Computed values

When Ga3AlInAsSb4 (space group Cm) is calculated with GGA-PBE (remark: doubtful: it includes the strain energy of another functional's geometry), the mixing energy relative to Ga3Al2AsSb4 and Ga3In2AsSb4 in the Cm structure is 1.872 meV/atom.